When Ta4ZrNbW2Co4 (Amm2) ((001) plane strained biaxially by +0.75%) is calculated with mBEEF, the density of states within about 0.4 eV of the Fermi level is 0.907 states/eV per atom.